Q: What does optB88-vdW//r²SCAN+rVV10 give for the reaction Ru(tmm)(CO)3 → Ru(tmm)(CO)2* + CO* (Ru(tmm)(CO)3 = tricarbonyl(trimethylenemethane)ruthenium) at a full inhibitor layer of methanesulfonic acid (bound by MeSO3H → CH3SO3* + ½ H2; 5.7 per nm²) on pristine Ru(0001) (A = 1.57 nm² per cell) (remark: not checked against measurements; a structure isn't fully relaxed; an inhibitor lifts off the surface, over an unknown barrier; from a constrained structure, not a true saddle; includes a rearrangement of the surface; the inhibitors move aside, over an unknown barrier)?
A: The transition-state energy (relative to the separated reactants) is 4.12 eV, the activation barrier (from the adsorbed state) is 4.64 eV and the shift of the transition-state energy by the inhibitor (inhibited less uninhibited surface, each at its best site) is 7.27 eV.